Simulation summary

Q: What does DFT-r2SCAN give for Ti2CrNi9 (space group P4/mmm)?
A: The site moments (Cr) is 2.64 μB.

Q: What does r2SCAN+rVV10 shifted to the HSE06 gap give for Mg3O(OH)4 (space group P-3m1)?
A: The refractive index at 589 nm (across c) is 1.59 and the refractive index at 589 nm (along c) is 1.62.

Q: What does r2SCAN+rVV10 give for LiTi3S6 (space group P-3m1)?
A: The shear modulus is 34.9 GPa, the Young's modulus is 84.8 GPa, the Poisson ratio is 0.21, the density is 3.20 g/cm³, the hydrostatic bulk modulus is 43.4 GPa and the universal anisotropy index is 2.4.

Task: estimate the DFT-r2SCAN result for LaRuIr2Ga4 (space group R-3m).
Answer: states at the Fermi level per eV per atom of its element (La 5d) 0.69, states at the Fermi level per eV per atom of its element (La 4f) 0.067, states at the Fermi level per eV per atom of its element (Ru 4d) 0.57, states at the Fermi level per eV per atom of its element (Ir 5d) 0.40, states at the Fermi level per eV per atom of its element (Ga 4s) 0.012 and states at the Fermi level per eV per atom of its element (Ga 4p) 0.15